Computed values

According to r2SCAN, TaPd2Cu (Fmmm) (on the lattice of VPd2Cu) has a DOS within ~0.4 eV of EF of 0.513 states/eV per atom.
At the WC level, Cd2La5Sn (I4/mcm, no. 140) shows a DOS within ~0.4 eV of EF of 1.358 states/eV per atom.
At the rev-vdW-DF2 level, PtS8Sn2V (P2/m, no. 10) (-2.4% strain applied along the [100] axis) shows a DOS within ~0.4 eV of EF of 0.309 states/eV per atom, a spin polarisation of the electronic states near the Fermi level of 56.53 %, a highest spin moment of any atom of 1.084 μB, a total energy per atom referenced to zero strain of 4.186 meV/atom and a uniaxial stress (+ tensile, − compressive) of -2.720 GPa.
At the r²SCAN+D3(BJ) level, TaPtTe5 (Cmcm) (+3% biaxial strain in the (010) plane, other dimensions held) shows a DOS within ~0.4 eV of EF of 0.313 states/eV per atom, a total energy per atom referenced to zero strain of 23.39 meV/atom and a half-trace of the in-plane stress tensor (compression negative) of 4.204 GPa.
According to r2SCAN, ordered MoReS2.5Te0.5Se (Pm, no. 6) (+1.5% strain applied along the [100] axis) has a DOS within ~0.4 eV of EF of 0.412 states/eV per atom.
At the OFR2 level, Ag2Au3Zn (Cmmm, no. 65) shows a DOS within ~0.4 eV of EF of 0.275 states/eV per atom.
According to PBEsol, Ni6Pd2SbSn3 (Pmm2, no. 25) (+1% strain applied along the [001] axis) has a DOS within ~0.4 eV of EF of 0.654 states/eV per atom, a total energy per atom referenced to zero strain of 0.720 meV/atom and a uniaxial stress (+ tensile, − compressive) of 1.460 GPa.
At the HISS+SOC level, Co2MnTi8W (C2/m, no. 12) shows a DOS within ~0.4 eV of EF of 0.769 states/eV per atom.